Calculated properties

With DD-PBE0 on HSE06 geometries, we obtain for the Be_{Al}–Ca_{Al} complex in wurtzite AlN (charge -1, spin 1/2, about C1 symmetry, nucleus: N with 1 Be at 1.80 Å and 3 Al at 1.88 to 1.89 Å, 2.62 Å from the atom with the most spin) an isotropic ¹⁴N hfcc of 14.9 MHz, a ¹⁴N anisotropic hyperfine constant b (A∥ = a + 2b) of 5.92 MHz, a C_Q(¹⁴N) of 0.55 MHz and an integrated spin magnetization in the atom's Voronoi volume of 0.110 electrons. Calculations on Ti_{B} in cubic BN (charge -1, spin 1, about Td symmetry, nucleus: N with 4 B at 1.56 to 1.59 Å, 3.0 Å from the atom with the most spin, mean of 12 alike) with r2SCAN on HSE06 geometries (remark: in a test radical the isotropic part was over 25% off the all-electron value) yield an isotropic ¹⁴N hfcc of 0.57 MHz and a ¹⁴N anisotropic hyperfine constant b (A∥ = a + 2b) of 0.19 MHz. Calculations on Au_{i} in wurtzite GaN (space group P6_3mc, no. 186) (charge +2, spin 1/2, about Cs symmetry, nucleus: N with 2 Ga at 1.89 Å and 1 Au at 1.90 Å, with the most spin) with r2SCAN on HSE06 geometries (remark: in a test radical the isotropic part was over 25% off the all-electron value) yield an isotropic ¹⁴N hfcc of 51.2 MHz and a ¹⁴N anisotropic hyperfine constant b (A∥ = a + 2b) of 34.7 MHz. With DD-PBE0 on HSE06 geometries, we obtain for C on Si's site next to Ti on Si's site in β-Si3N4 (space group P63/m) (charge -1, spin 1/2, about Cs symmetry, nucleus: N with 1 C at 1.34 Å, 1 Si at 1.71 Å and 1 Ti at 1.99 Å, 1.99 Å from the atom with the most spin) an isotropic ¹⁴N hfcc of -2.53 MHz, a ¹⁴N anisotropic hyperfine constant b (A∥ = a + 2b) of -0.53 MHz and an integrated spin magnetization in the atom's Voronoi volume of 0.019 electrons.